Relaxed structures from a DFT study of S on P's site at the In core of the perfect 60° dislocation in InP (F-43m)

They can include metastable forms and reference structures, such as a clean host or a free molecule. Learned potentials proposed many of the starting structures, and made any amorphous part.

The defect in the dipole's cell (In288P287S, charge -1), relaxed in r2SCAN:
576
Lattice="19.6787 -20.5315 -0.9592 23.5939 20.5315 0.4259 0 0 16.707" pbc="T T T"
P 23.933 -3.847 -0.057
In 19.053 -2.975 -0.063
P 16.713 -3.883 0.043
In 26.342 -2.979 -0.037
P 21.712 -7.257 0.128
P 29.099 -7.179 0.143
In 24.117 -6.407 0.097
P 31.611 -3.548 0.092
P 21.515 -17.529 0.213
In 23.971 -16.655 0.207
P 24.137 -14.087 0.227
In 26.583 -13.252 0.232
P 26.645 -10.664 0.195
In 21.774 -9.817 0.203
In 29.08 -9.794 0.219
In 16.908 -6.422 0.211
In 31.529 -6.207 0.193
P 11.423 -0.632 0.241
In 16.788 -16.685 0.269
P 16.943 -14.13 0.34
In 19.335 -13.244 0.265
P 19.376 -10.687 0.265
In 14.622 -9.853 0.402
P 14.553 -7.322 0.413
In 34.284 -2.857 0.398
P 12.246 -10.715 0.54
In 12.064 -3.087 0.457
In 9.827 -6.62 0.646
P 42.149 -0.462 0.581
P 35.116 -0.421 0.643
In 37.531 0.422 0.577
P 7.412 -7.334 0.772
P 9.805 -4.13 0.805
P 37.992 2.952 0.77
In 5.359 -2.932 0.935
In 33.438 4.085 0.947
In 35.853 7.298 0.894
P 33.436 6.59 1.015
P 6.046 -0.446 1.144
In 1.323 0.468 1.107
P 31.074 3.244 1.126
In 31.018 10.678 1.114
In 8.576 0.386 1.167
In 31.605 0.764 1.22
P 9.214 2.901 1.197
In 28.668 7.351 1.202
P 28.618 9.878 1.225
In 11.795 3.61 1.28
P 11.773 6.258 1.258
P 26.313 6.425 1.315
In 14.188 7.215 1.322
P 14.208 9.831 1.258
P 21.486 9.813 1.347
In 16.646 10.678 1.326
In 23.885 10.693 1.316
P 16.726 13.26 1.324
In 26.345 14.155 1.306
P 16.855 2.956 1.447
In 26.456 3.879 1.368
P 19.114 6.389 1.386
In 21.519 7.252 1.378
P 23.952 13.25 1.35
In 19.173 14.097 1.368
P 19.407 16.657 1.433
P 26.546 16.704 1.398
In 21.862 17.552 1.438
P 14.923 -0.557 1.469
P 24.11 2.962 1.48
In 19.263 3.824 1.479
P 29.393 -0.382 1.637
In 17.262 0.404 1.635
P 22.16 -0.462 1.729
In 24.524 0.429 1.727
P 20.284 -3.85 2.046
In 22.665 -2.987 2.007
P 27.688 -3.791 2.074
In 15.502 -3.007 2.113
In 30.126 -2.857 2.09
P 25.379 -7.238 2.195
In 20.488 -6.401 2.211
In 27.802 -6.368 2.213
P 17.93 -17.567 2.349
In 20.347 -16.659 2.306
P 20.52 -14.1 2.348
In 22.936 -13.23 2.316
P 22.991 -10.664 2.293
P 30.278 -10.718 2.32
In 25.413 -9.813 2.276
P 18.11 -7.279 2.3
P 32.734 -7.155 2.306
In 15.791 -13.248 2.44
In 18.185 -9.828 2.358
P 15.805 -10.705 2.478
In 13.362 -6.484 2.515
In 35.209 -6.386 2.454
P 13.224 -3.962 2.524
P 35.405 -3.816 2.509
In 11.048 -9.916 2.646
In 37.917 -2.983 2.565
P 11.016 -7.406 2.717
P 38.589 -0.483 2.689
In 41.03 0.431 2.682
In 33.952 0.617 2.709
In 6.287 -6.443 2.879
In 8.777 -3.176 2.922
In 36.906 3.892 2.871
P 6.375 -3.907 3.005
P 34.523 3.112 3.002
P 37.003 6.428 2.966
In 32.251 7.369 3.125
P 2.459 -0.425 3.189
In 4.924 0.465 3.226
In 29.933 4.021 3.235
P 32.217 9.885 3.19
P 9.526 -0.732 3.288
P 5.479 2.998 3.252
In 7.989 3.799 3.28
P 8.104 6.386 3.284
P 29.864 6.543 3.277
In 10.569 7.192 3.333
In 27.447 10.728 3.324
In 13.005 10.754 3.332
In 13.557 0.257 3.431
P 13.137 2.841 3.391
P 15.449 6.372 3.428
In 25.117 7.279 3.407
P 17.861 9.81 3.42
P 25.068 9.83 3.398
In 20.282 10.667 3.436
P 27.481 13.267 3.382
In 22.78 14.116 3.445
P 27.645 3.017 3.466
In 15.552 3.784 3.503
P 22.735 6.398 3.469
In 17.873 7.235 3.464
P 20.364 13.232 3.453
P 23.012 16.672 3.518
In 25.432 17.594 3.497
P 20.518 2.969 3.585
In 22.9 3.843 3.555
In 28.163 0.518 3.706
P 18.543 -0.457 3.766
P 25.819 -0.448 3.822
In 20.916 0.425 3.781
P 23.943 -3.838 4.118
In 19.053 -2.974 4.113
In 26.354 -2.97 4.125
P 16.713 -3.882 4.22
P 21.717 -7.252 4.304
P 29.094 -7.182 4.317
In 24.122 -6.399 4.271
P 31.579 -3.554 4.252
P 21.516 -17.527 4.388
In 16.791 -16.685 4.446
In 23.972 -16.655 4.383
P 24.137 -14.086 4.403
In 26.583 -13.253 4.408
In 19.338 -13.243 4.443
P 19.379 -10.685 4.442
P 26.644 -10.666 4.371
In 21.777 -9.814 4.38
In 29.079 -9.795 4.395
In 16.907 -6.421 4.388
In 31.521 -6.204 4.366
P 11.422 -0.632 4.419
P 16.945 -14.129 4.518
In 14.621 -9.854 4.578
P 14.553 -7.323 4.59
In 12.065 -3.086 4.634
In 34.211 -2.866 4.575
P 12.244 -10.72 4.717
In 9.828 -6.619 4.824
P 42.17 -0.47 4.752
P 34.961 -0.383 4.812
In 37.446 0.436 4.76
P 37.987 2.955 4.948
P 7.412 -7.331 4.95
P 9.806 -4.13 4.982
In 5.358 -2.932 5.112
In 33.455 4.042 5.117
In 35.853 7.292 5.069
P 33.44 6.556 5.19
P 6.041 -0.445 5.323
In 8.572 0.385 5.345
In 1.337 0.469 5.281
P 31.088 3.202 5.326
In 31.017 10.683 5.294
P 9.212 2.901 5.374
P 11.772 6.258 5.434
In 28.666 7.35 5.372
P 14.207 9.831 5.436
P 28.618 9.877 5.399
In 11.793 3.609 5.457
P 26.313 6.421 5.492
In 14.186 7.215 5.5
P 21.485 9.814 5.524
In 16.646 10.671 5.504
In 23.884 10.695 5.491
P 16.73 13.251 5.504
P 23.95 13.252 5.527
In 19.175 14.095 5.544
In 26.344 14.156 5.481
P 14.923 -0.557 5.645
P 16.856 2.957 5.623
In 26.458 3.875 5.553
P 19.114 6.391 5.563
In 21.519 7.252 5.553
P 19.409 16.654 5.607
P 26.544 16.706 5.575
In 21.864 17.547 5.615
P 24.112 2.961 5.654
In 19.264 3.826 5.653
In 17.262 0.405 5.811
P 22.181 -0.457 5.895
P 29.338 -0.412 5.876
In 24.554 0.429 5.872
P 20.286 -3.847 6.221
P 27.688 -3.795 6.247
In 22.668 -2.984 6.18
In 31.444 0.86 6.214
In 15.503 -3.007 6.29
In 30.134 -2.88 6.285
P 25.377 -7.239 6.371
In 20.489 -6.399 6.386
In 27.8 -6.371 6.388
P 17.933 -17.566 6.525
In 20.35 -16.658 6.482
P 20.521 -14.099 6.525
In 22.937 -13.23 6.492
P 22.992 -10.664 6.47
P 30.277 -10.718 6.497
In 18.187 -9.825 6.535
In 25.413 -9.814 6.452
P 18.112 -7.276 6.476
P 32.729 -7.152 6.481
In 15.798 -13.241 6.619
In 35.206 -6.386 6.624
P 15.807 -10.7 6.656
In 13.363 -6.484 6.692
P 13.224 -3.963 6.7
P 35.399 -3.814 6.664
In 37.915 -2.989 6.738
In 11.049 -9.917 6.823
P 38.596 -0.488 6.823
In 41.037 0.433 6.834
P 11.017 -7.407 6.894
In 34.073 0.666 6.996
In 6.287 -6.442 7.057
In 8.777 -3.176 7.099
In 36.937 3.911 7.057
P 37.008 6.441 7.146
P 6.376 -3.906 7.181
P 34.547 3.157 7.204
In 32.26 7.363 7.296
P 2.45 -0.423 7.374
In 4.918 0.466 7.407
P 5.476 2.997 7.43
In 29.937 4.049 7.436
P 32.219 9.88 7.364
P 9.527 -0.733 7.464
In 7.987 3.799 7.457
P 8.103 6.386 7.461
P 29.864 6.561 7.454
In 10.568 7.192 7.51
In 27.445 10.73 7.496
In 13.004 10.756 7.509
In 13.558 0.257 7.607
P 13.137 2.842 7.567
P 27.652 3.012 7.647
P 15.449 6.374 7.605
P 22.735 6.396 7.643
In 17.873 7.237 7.643
In 25.115 7.282 7.58
P 17.86 9.813 7.601
P 25.067 9.833 7.572
In 20.281 10.669 7.613
P 20.362 13.234 7.633
P 27.481 13.268 7.556
In 22.779 14.116 7.624
In 15.552 3.785 7.679
In 22.899 3.84 7.728
P 23.01 16.673 7.699
In 25.43 17.595 7.674
P 20.517 2.968 7.759
P 18.547 -0.457 7.938
In 20.921 0.425 7.944
In 28.094 0.498 7.936
P 25.768 -0.466 8.008
P 23.937 -3.845 8.294
In 19.055 -2.975 8.29
In 26.349 -2.983 8.297
In 24.119 -6.405 8.447
P 16.714 -3.883 8.397
P 31.581 -3.553 8.447
P 26.643 -10.667 8.548
P 21.713 -7.255 8.481
P 29.093 -7.183 8.494
In 31.52 -6.207 8.547
P 21.509 -17.53 8.568
In 16.804 -16.681 8.628
In 23.968 -16.656 8.561
P 24.135 -14.088 8.581
In 26.581 -13.254 8.585
In 19.341 -13.242 8.621
P 19.378 -10.685 8.619
In 21.776 -9.815 8.557
In 29.078 -9.796 8.572
In 16.908 -6.422 8.565
P 11.423 -0.632 8.595
P 16.948 -14.126 8.696
In 14.619 -9.855 8.756
P 14.553 -7.323 8.767
In 12.065 -3.086 8.811
In 34.227 -2.902 8.753
P 12.242 -10.722 8.895
P 42.131 -0.457 8.938
In 37.56 0.427 8.939
In 9.828 -6.62 9.001
P 35.124 -0.461 8.977
P 7.413 -7.335 9.127
P 38.005 2.959 9.131
P 9.806 -4.13 9.159
In 5.359 -2.931 9.288
In 33.415 4.046 9.316
In 35.848 7.289 9.252
P 33.432 6.559 9.372
P 6.046 -0.445 9.497
In 8.575 0.386 9.521
In 1.312 0.468 9.462
P 31.066 3.164 9.518
In 31.019 10.678 9.47
P 9.213 2.902 9.55
In 11.795 3.611 9.633
P 11.773 6.26 9.611
In 28.66 7.36 9.55
P 14.206 9.836 9.615
P 28.616 9.885 9.574
In 26.456 3.885 9.723
P 19.114 6.389 9.739
P 26.308 6.429 9.666
In 14.187 7.218 9.677
In 21.519 7.251 9.728
P 21.486 9.812 9.699
In 16.644 10.683 9.683
In 23.884 10.693 9.667
P 23.952 13.25 9.702
P 16.721 13.267 9.686
In 19.17 14.101 9.723
In 26.345 14.156 9.656
P 26.546 16.705 9.749
P 14.924 -0.558 9.82
P 16.855 2.955 9.798
P 24.11 2.966 9.831
In 19.263 3.823 9.828
P 19.4 16.663 9.789
In 21.858 17.554 9.793
In 17.263 0.403 9.983
P 22.156 -0.465 10.073
P 29.327 -0.411 10.08
In 24.516 0.432 10.051
In 31.523 0.761 10.322
P 20.285 -3.85 10.399
P 27.677 -3.804 10.424
In 22.667 -2.99 10.357
P 25.373 -7.244 10.548
In 15.503 -3.008 10.467
In 30.113 -2.877 10.471
P 22.989 -10.666 10.647
In 25.411 -9.818 10.63
In 20.488 -6.402 10.564
In 27.795 -6.379 10.566
P 17.927 -17.568 10.713
In 20.345 -16.661 10.664
P 20.519 -14.102 10.705
In 22.935 -13.233 10.67
P 30.278 -10.716 10.675
In 18.185 -9.827 10.712
P 18.11 -7.279 10.654
P 32.728 -7.144 10.664
In 15.795 -13.244 10.797
P 15.804 -10.703 10.833
In 35.202 -6.37 10.816
In 13.363 -6.485 10.869
P 13.224 -3.963 10.877
P 35.385 -3.794 10.874
In 37.907 -2.979 10.921
In 11.05 -9.917 11.001
In 41.011 0.432 11.044
P 11.017 -7.407 11.071
P 38.561 -0.477 11.072
In 34.163 0.64 11.075
In 6.287 -6.441 11.232
In 36.928 3.905 11.238
In 8.777 -3.175 11.275
P 37.005 6.436 11.325
P 6.375 -3.905 11.358
P 34.54 3.144 11.374
P 2.456 -0.426 11.539
In 32.255 7.365 11.481
P 32.22 9.882 11.544
P 9.527 -0.732 11.641
In 4.921 0.466 11.578
P 5.478 2.998 11.606
In 7.988 3.8 11.633
In 29.966 4.071 11.622
P 8.104 6.387 11.638
P 29.856 6.578 11.629
P 13.137 2.842 11.744
In 10.569 7.193 11.687
P 25.066 9.832 11.75
In 27.443 10.735 11.673
In 13.003 10.76 11.689
P 27.48 13.272 11.733
In 13.559 0.257 11.783
P 27.656 3.057 11.826
P 15.45 6.373 11.781
P 22.732 6.398 11.82
In 17.874 7.235 11.817
In 25.114 7.281 11.76
P 17.862 9.811 11.773
In 20.283 10.667 11.788
P 20.365 13.232 11.805
In 22.781 14.115 11.797
In 25.433 17.592 11.849
P 20.513 2.967 11.936
In 15.553 3.784 11.855
In 22.893 3.843 11.904
P 23.013 16.671 11.869
In 28.003 0.542 12.035
P 18.537 -0.461 12.116
In 20.908 0.424 12.126
P 25.725 -0.474 12.193
P 23.937 -3.845 12.475
In 19.051 -2.978 12.467
In 26.35 -2.984 12.474
In 24.118 -6.406 12.625
P 16.712 -3.887 12.574
P 31.576 -3.528 12.621
P 21.517 -17.529 12.744
In 23.973 -16.655 12.737
P 26.643 -10.666 12.725
In 21.774 -9.818 12.735
P 21.713 -7.256 12.659
P 29.091 -7.181 12.673
In 16.904 -6.426 12.742
In 31.516 -6.196 12.728
In 16.782 -16.688 12.81
P 24.137 -14.087 12.758
In 26.583 -13.253 12.763
In 19.334 -13.246 12.799
P 19.376 -10.688 12.796
In 29.078 -9.795 12.751
P 11.424 -0.631 12.772
P 16.941 -14.133 12.874
In 14.613 -9.863 12.934
P 14.549 -7.33 12.944
In 34.219 -2.797 12.945
In 12.065 -3.085 12.987
P 12.237 -10.735 13.072
P 42.169 -0.471 13.104
In 9.828 -6.618 13.177
In 37.409 0.428 13.167
P 7.412 -7.329 13.302
P 9.806 -4.129 13.335
P 34.913 -0.322 13.292
P 37.982 2.945 13.314
In 35.834 7.273 13.432
In 5.358 -2.931 13.465
In 31.52 0.545 13.519
In 33.394 3.999 13.505
P 33.423 6.522 13.546
In 1.335 0.468 13.633
In 31.016 10.685 13.646
P 6.042 -0.445 13.674
In 8.573 0.386 13.697
P 9.213 2.901 13.727
P 31.04 3.122 13.681
In 28.656 7.369 13.729
In 11.795 3.609 13.81
P 11.773 6.258 13.788
P 26.307 6.428 13.847
P 14.208 9.832 13.789
P 28.613 9.893 13.751
In 23.885 10.695 13.845
In 26.345 14.155 13.835
In 26.444 3.882 13.91
P 19.114 6.39 13.916
In 14.187 7.215 13.853
In 21.519 7.252 13.907
P 21.486 9.813 13.877
In 16.647 10.674 13.856
P 16.73 13.255 13.856
P 23.951 13.252 13.88
In 19.177 14.095 13.896
P 26.545 16.705 13.928
P 14.923 -0.558 13.999
P 16.856 2.956 13.976
P 24.098 2.969 14.01
In 19.263 3.824 14.007
P 19.41 16.654 13.956
In 21.865 17.546 13.967
In 17.262 0.403 14.164
In 24.498 0.439 14.245
P 22.144 -0.467 14.252
S 29.166 -0.42 14.257
In 22.662 -2.99 14.536
P 20.281 -3.854 14.576
P 27.681 -3.783 14.612
In 15.502 -3.008 14.643
P 25.38 -7.234 14.726
In 20.484 -6.405 14.741
In 27.804 -6.371 14.747
In 30.132 -2.936 14.666
In 20.35 -16.659 14.837
In 22.938 -13.23 14.846
P 22.993 -10.662 14.824
In 25.415 -9.811 14.807
P 18.107 -7.284 14.83
P 32.733 -7.151 14.833
P 17.935 -17.568 14.882
P 20.522 -14.1 14.88
P 30.279 -10.718 14.851
In 18.178 -9.834 14.888
In 15.776 -13.26 14.971
P 15.798 -10.715 15.009
In 13.362 -6.485 15.045
In 35.209 -6.377 14.976
P 35.408 -3.808 15.009
P 13.224 -3.963 15.054
In 37.923 -2.988 15.091
In 11.047 -9.918 15.175
P 11.016 -7.407 15.247
P 38.616 -0.493 15.19
In 41.044 0.431 15.191
In 6.287 -6.441 15.41
In 36.869 3.862 15.41
P 6.375 -3.905 15.535
In 8.777 -3.175 15.452
In 33.663 0.608 15.52
P 36.987 6.404 15.501
P 34.483 3.071 15.567
In 32.245 7.363 15.642
P 2.454 -0.425 15.723
P 32.217 9.881 15.714
P 9.527 -0.732 15.817
In 4.921 0.465 15.759
P 5.479 2.997 15.784
In 7.989 3.799 15.811
In 29.949 4.051 15.751
P 8.104 6.386 15.815
P 29.85 6.567 15.798
P 13.137 2.841 15.921
In 10.569 7.192 15.864
In 25.115 7.283 15.939
P 25.067 9.834 15.928
In 27.446 10.73 15.856
In 13.005 10.756 15.862
P 27.481 13.269 15.912
In 13.558 0.257 15.961
P 27.654 3.023 15.993
In 15.553 3.784 16.033
P 15.45 6.372 15.958
P 22.734 6.398 16
In 17.874 7.235 15.995
P 17.862 9.811 15.951
In 20.283 10.668 15.966
P 20.364 13.233 15.984
In 22.781 14.115 15.977
In 25.432 17.594 16.028
P 20.514 2.968 16.116
In 22.894 3.844 16.091
P 23.012 16.671 16.051
P 18.541 -0.458 16.297
In 20.913 0.425 16.312
In 28.018 0.519 16.349
P 25.717 -0.475 16.359
